Simulation summary

Within B3LYP-D4/C-PCM with 12 explicit outer waters, aqueous [Ce(C2H4NO2)(OH)(H2O)5]⁺ (dodecahedral, doublet, ligand bound by 1 amine N and 1 carboxyl O; ligand, in any protonation state: glycinate) is found to have a number of hydrogen bonds donated to the outer waters of 10 and a number of hydrogen bonds accepted from the outer waters of 7.

Ru replacing Ga (Ru_Ga) in cubic Ga7AlAs8 [F-43m, cubic] (ordered-alloy cell, site 4a, As coordination number 4, mean interatomic distance to these As atoms 2.46 Å) was studied in DD-RSH-CAM (remark: a charge may not be stable), where its lowest stable charge equals -2 e.

Within rev-vdW-DF2, AlH3(N(CH3)3) adsorbed on Al/Sc-terminated Al3Sc(111) precovered with 2.5 Me-amd per nm² (2.03 nm² cell, Me-amd: N,N'-dimethylacetamidinate) (remark: this method missed its lab check on clean surfaces; the layer rearranges into a higher form than its reference, and a lower one may exist; it may split as it lands) is found to have an adsorption energy (negative if bound) of -1.09 eV.

Within optB88-vdW//rev-vdW-DF2, the reaction Al(EtCp)* → Al* + (EtCp)* on Al-terminated NiAl(100) (remark: the same calculation in rev-vdW-DF2 missed its lab check; an adsorbate's ring lies on the surface, and has nearly left its metal; the barrier may be far too high, as the path may not begin at the reactant's lowest pose) is found to have an activation barrier from the adsorbed reactant of 0.52 eV.

A free-standing 3.06 nm thick (100) film of RuSi [Pm-3m] (21 atomic layers, both faces Si-terminated) was studied in DFT (r2SCAN), where its relaxed interlayer spacing (layers 1 and 2 from the top) equals 1.565 Å, its relaxed interlayer spacing (layers 2 and 3 from the top) equals 1.381 Å and its relaxed interlayer spacing (layers 3 and 4 from the top) equals 1.523 Å.

Within harmonic transition-state theory on rev-vdW-DF2, surface decomposition of CH3CHCHC(CH3)O* to CH3CCHC(CH3)O* + H* on the Al termination of Ni2Al3(10-11) (remark: this method missed its lab check on barriers) is found to have a log10 of the forward rate constant in s⁻¹ (200 °C) of -2.0, a log10 of the forward rate constant in s⁻¹ (300 °C) of 0.6, a log10 of the forward rate constant in s⁻¹ (400 °C) of 2.4, a log10 of the backward rate constant in s⁻¹ (300 °C, per site at unit coverages) of 3.0 and a log10 of the reaction probability per collision from the gas (300 °C) of 0.0.

The H interstitial at the (4,4) quadruple Shockley stacking fault on the (0001) plane of hexagonal SiC [P6_3mc, hexagonal] (polytype 4H, Zhdanov numbers along the outward normal of the Si face, net charge +1) was studied in HSE06 on r²SCAN geometries (VASP) (remark: not checked against measurements; a relaxation didn't converge; uncertain by about 0.01 eV from the potential step across the fault), where its segregation energy (on the lowest site near the fault's middle, negative if bound, from the side of the polar fault on which the guest's energy is lower) equals 0.074 eV.

Within DFT (r2SCAN), a Zn atom (bonded to 4 O; 3.47 Å from the defect) at an O vacancy holding one H (charge -1; as H on metal; the missing O was bonded to 1 Ga and 3 Zn; nearest metals Zn at 1.5 Å, Ga at 1.7 Å, Zn at 2.0 Å, Zn at 2.3 Å and Ga at 3.4 Å) in amorphous oxide with a metal composition of In:Ga:Zn = 1:3:6 (remark: such values missed their lab check; a learned potential made the glass; metals trap two of the electrons, and in HSE06 such forms are almost never as stable as charge +1) is found to have a quadrupole coupling C_Q of ⁶⁷Zn of 16.0 MHz and a field-gradient asymmetry η of 0.59.

Within DFT (r2SCAN), the Cd–B complex (Cd_Ga–B_Ga) in wurtzite GaN [P6_3mc, hexagonal] (charge -1, C1 symmetry, local vibrational mode: the 3rd highest of 7) (remark: may lie within the host's longitudinal optical band) is found to have an isotope shift of the harmonic wavenumber (¹⁰B in place of ¹¹B at the defect's B) of 9.4 cm-1.

Within DFT (r2SCAN), P42/nmc-phase Hf0.5Zr0.5O2 whose cation sites are 3.12% Al and whose anion sites are 1.56% H (σ = 0, single SQS configuration, Zr16Hf15AlO63H) (remark: the same calculation in r2SCAN+rVV10 missed its lab check) is found to have an energy relative to the polar Pca21 phase of 39.7 meV per formula unit.

Within DFT (LDA), wurtzite-structure GaN containing 16.7 at.% magnesium and 16.7 at.% tin relative to total cations (unstressed single-domain crystal, disorder represented by a single Ga32Mg8Sn8N48 quasirandom cell) (remark: not checked against measurements) is found to have a piezoelectric constant e33 of 1.13 C/m², a piezoelectric constant e31 of -0.54 C/m², a piezoelectric constant e15 of -0.37 C/m² and a piezoelectric constant e31,f of a clamped film of -0.89 C/m².

Within optB86b-vdW on r²SCAN geometries, Al on Si's site in Ni2Si [Pnma] (remark: not checked against measurements) is found to have a solution energy (against bulk Al and bulk Si) of -0.07 eV.

An O atom (bonded to 3 Ga; 3.57 Å from the defect) at an O vacancy holding one H (charge -1; as H on metal; the missing O was bonded to 3 Ga; nearest metals Ga at 2.0 Å, Ga at 2.0 Å, Ga at 2.6 Å, Ga at 2.7 Å and Ga at 3.0 Å) in amorphous Ga2O3 was studied in LAK on r²SCAN geometries (remark: such values missed their lab check; a learned potential made the glass; metals trap two of the electrons), where its quadrupole coupling C_Q of ¹⁷O equals 4.85 MHz.

Within PBE0-D3(BJ) on a saddle from the learned potential OrbMol-v2, the gas-phase oxidative addition Ru(PhEt) + CH4 → RuH(PhEt)(CH3) (PhEt: ethylbenzene) (remark: not checked against measurements; DFT didn't confirm this saddle) is found to have a transition-state electronic energy relative to the separated reactants (singlet path, step 1 of 2) of 95.4 kJ/mol and a transition-state electronic energy relative to the separated reactants (singlet path, step 2 of 2) of 18.4 kJ/mol.

Within PBEsol ΔSCF on r²SCAN+rVV10 geometries, a surface F atom (bonded to C of the adsorbate; 1.7 Å above the adsorbate-free surface's top heavy atom) beside reacted CH2 (turned into CH2F (with F from the slab, on Al)) on surface-fluorinated α-Al2O3(0001) bearing 15.3 bridge-bonded F per nm² (adsorbate coverage of 0.73 per nm²) (remark: its lab check passed, but had no case like this; other products may be lower) is found to have a core-level F 1s binding energy (from the vacuum level of the adsorbate-free surface, calibrated to one measured line) of 691.71 eV.

Within PBEsol on r²SCAN geometries, Pd on a lattice site (Pd_Re) in hexagonal Re [P6_3/mmc, hexagonal] (remark: not checked against measurements) is found to have a solution energy (against bulk Pd) of 0.01 eV.